* decomposition of chemisorbed or physisorbed CH₃O to surface-bound CH₃ and O on N/Ti-terminated TiN(100): harmonic transition-state theory on RPBE//rev-vdW-DF2 (remark: a structure isn't fully relaxed) log10(k_1/s⁻¹), forward step, T = 200 °C -8.0, log10(k_1/s⁻¹), forward step, T = 300 °C -4.3, log10(k_1/s⁻¹), forward step, T = 400 °C -1.7, log10 of the reverse rate coefficient in s⁻¹ per surface site at 300 °C, for unit coverages of the reacting species -7.1